First-principles data

interstitial H near the pseudomorphic In0.5Ga0.5As/InP(001) interface, 7.0 Å into the InP from interface 1, bonded to 1 P at charge +1, bonded to 1 In at charge -1
functional: HSE06
remark: one site in one model; its depth differs with its charge; this method missed its lab check
effective correlation energy U (charge 0): -0.63 eV

amorphous In-Zn oxide (In:Zn = 1:1), O atom (bonded to 2 In and 1 Zn at 1.97 to 2.08 Å), defect-free, quenched sample 5
functional: HSE06 on r²SCAN geometries
remark: such values missed their lab check; a learned potential made the glass
quadrupole coupling C_Q of ¹⁷O: 2.86 MHz

Si(110), with one H on each top Si atom, surface Si atom (bonded to 2 Si, and to 2 Cl of the adsorbate; 1.2 Å above the adsorbate-free surface's top heavy atom) beside reacted Cl2 (split into 2 × Cl (on Si)), coverage 0.80 per nm²
functional: r²SCAN+rVV10
remark: other products may be lower
bond length Si-Si: 2.38 Å
shortest bond length Si-Cl (to the adsorbate): 2.07 Å
longest bond length Si-Cl (to the adsorbate): 2.08 Å

an O vacancy with added 2 H near the interface of amorphous HfO2 on amorphous Al2O3, 0.1 Å into the amorphous Al2O3 from interface 1
functional: r²SCAN
remark: one site in one model; not checked against measurements
binding energy (positive if bound) relative to 2 separate atoms of interstitial H 5.8 Å into the amorphous HfO2 (Fermi level at the CBM of amorphous HfO2): 0.29 eV

short-circuited Re(0001)/Pca2_1-HfO2(001)/Re(0001) heterostructure, 8 cation planes thick, hcp Re strained to fit the film, abrupt single-domain model, polarization counted from cubic fluorite
functional: PBEsol in Quantum ESPRESSO on r²SCAN+rVV10 geometries
remark: not checked against measurements; the electrode is strained by up to 5.3%
out-of-plane electric field in the film (negative if it opposes the polarization): 7.2 MV/cm

the reaction NH3* → NH2* + H* on Ir(211) precovered with 9.1 NH per nm², 1.09 nm² cell
functional: r²SCAN+rVV10//rev-vdW-DF2
remark: the same calculation in rev-vdW-DF2 missed its lab check on clean surfaces' barriers
activation barrier from the adsorbed reactant: 1.51 eV
energy of the transition state relative to the gas-phase reactant: 0.43 eV
energy of the transition state less that on the clean surface, both relative to the gas: 1.16 eV

amorphous ternary oxide containing indium and gallium in a mole ratio of 1 to 1, Ga atom (bonded to 4 O; 3.67 Å from the defect) at interstitial H (charge -1; as a hydroxyl; nearest metals Ga at 2.6 Å, In at 2.7 Å, In at 2.9 Å, In at 2.9 Å and Ga at 2.9 Å)
functional: HSE06 on r²SCAN geometries
remark: such values missed their lab check; a learned potential made the glass; metals trap two of the electrons, and in HSE06 such forms are almost never as stable as charge +1
quadrupole coupling C_Q of ⁷¹Ga: 13.2 MHz

substitutional Ga at the Σ7 (321)[-111] symmetric tilt grain boundary in fcc Al, one Ga atom per 0.30 nm² of boundary, pulled along its normal at 0 K with the lateral lattice held, 52-site bicrystal 4.9 Å across at its narrowest with boundaries 14 Å apart, strain counted from the clean bicrystal's length, tension positive
functional: RPBE
normal stress (at 0% strain): 0.2 GPa
normal stress (at 3% strain): 2.8 GPa
normal stress (at 6% strain): 4.6 GPa
normal stress (at 9% strain): 5.5 GPa
normal stress (at 12% strain): 5.9 GPa
normal stress (at 15% strain): 6.9 GPa